DFT results

| Crystal | Case | Theory | Remark | Initial-state ΔBE(O 1s) vs. the O mean in the defect-free film [eV] | O 1s BE shift (initial state only, same atom, defective minus pristine) [eV] |
|---|---|---|---|---|---|
| amorphous GaZnO_x (Ga/Zn = 2/1) | O atom (bonded to 2 Ga and 1 Zn; 3.66 Å from the defect) at interstitial H (charge -1; as a hydroxyl; nearest metals Ga at 2.4 Å, Zn at 2.5 Å, Zn at 2.6 Å, Zn at 2.6 Å and Ga at 2.7 Å) | DFT-r2SCAN | not checked against measurements; a learned potential made the glass; metals trap two of the electrons; includes a lasting rearrangement of the glass; without the cell's charged background, about 0.2 eV higher per unit of positive charge; with the core hole its sign may differ | 0.20 | 0.14 |
| amorphous InGaO_x (In/Ga = 2/1) | O atom (bonded to 4 In; 3.92 Å from the defect) at interstitial H (charge +1; as a hydroxyl; nearest metals In at 2.5 Å, In at 2.6 Å, In at 2.8 Å, Ga at 2.8 Å and In at 3.1 Å) | DFT-r2SCAN | not checked against measurements; a learned potential made the glass; without the cell's charged background, about 0.2 eV higher per unit of positive charge; with the core hole its sign may differ | 0.29 | 0.19 |
| amorphous InGaO_x (In/Ga = 1/5) | O atom (bonded to 1 In and 2 Ga; 2.92 Å from the defect) at an O vacancy holding one H (charge +1; as H on metal; the missing O was bonded to 3 Ga; nearest metals Ga at 1.9 Å, Ga at 2.1 Å, Ga at 2.4 Å, Ga at 3.4 Å and Ga at 3.6 Å) | DFT-r2SCAN | not checked against measurements; a learned potential made the glass; includes a lasting rearrangement of the glass; without the cell's charged background, about 0.2 eV higher per unit of positive charge; with the core hole its sign may differ | -0.09 | 0.29 |
| amorphous GaZnO_x (Ga/Zn = 1/1) | O atom (bonded to 3 Ga; to 2 Ga and 1 Zn without the defect; 1.54 Å from the defect) at an O vacancy (charge +2; the missing O was bonded to 2 Ga and 1 Zn; nearest metals Ga at 1.7 Å, Ga at 2.0 Å, Zn at 2.3 Å, Ga at 2.6 Å and Ga at 2.7 Å) | DFT-r2SCAN | not checked against measurements; a learned potential made the glass; without the cell's charged background, about 0.2 eV higher per unit of positive charge; with the core hole its sign may differ | 0.63 | 0.70 |
| amorphous In-Ga-Zn-O (In:Ga:Zn = 3:2:1) | O atom (bonded to 2 In and 1 Ga; 3.98 Å from the defect) at an O vacancy holding one H (charge +1; as H on metal; the missing O was bonded to 1 In, 2 Ga and 1 Zn; nearest metals Ga at 1.9 Å, In at 2.4 Å, Zn at 2.5 Å, Ga at 2.6 Å and Ga at 3.5 Å) | DFT-r2SCAN | not checked against measurements; a learned potential made the glass; without the cell's charged background, about 0.2 eV higher per unit of positive charge; with the core hole its sign may differ | 0.26 | -0.01 |
| amorphous In-Ga-Zn oxide (In:Ga:Zn = 2:1:1) | O atom (bonded to 1 In, 1 Ga and 1 Zn; 2.71 Å from the defect) at an O vacancy (charge +2; the missing O was bonded to 2 Ga and 1 Zn; nearest metals Ga at 1.8 Å, Zn at 1.9 Å, Ga at 2.7 Å, Ga at 2.7 Å and Ga at 3.4 Å) | DFT-r2SCAN | not checked against measurements; a learned potential made the glass; without the cell's charged background, about 0.2 eV higher per unit of positive charge; with the core hole its sign may differ | 0.12 | -0.27 |
| amorphous InGaO_x (In/Ga = 1/1) | O atom (bonded to 2 In and 1 Ga; 3.52 Å from the defect) at an O vacancy (charge 0; the missing O was bonded to 2 In and 2 Ga; nearest metals In at 2.0 Å, Ga at 2.0 Å, Ga at 2.4 Å, In at 2.9 Å and In at 3.4 Å) | DFT-r2SCAN | not checked against measurements; a learned potential made the glass; with the core hole its sign may differ | -0.27 | -0.20 |
| amorphous In-Ga-Zn-O (In:Ga:Zn = 1:4:1) | O atom (bonded to 1 In and 2 Ga; 1.81 Å from the defect) at interstitial H (charge -1; as a hydroxyl; nearest metals Zn at 2.4 Å, Ga at 2.5 Å, Zn at 2.6 Å, Ga at 2.6 Å and In at 3.1 Å) | DFT-r2SCAN | not checked against measurements; a learned potential made the glass; metals trap two of the electrons, and in HSE06 such forms are almost never as stable as charge +1; includes a lasting rearrangement of the glass; without the cell's charged background, about 0.2 eV higher per unit of positive charge; with the core hole its sign may differ | 0.17 | 0.47 |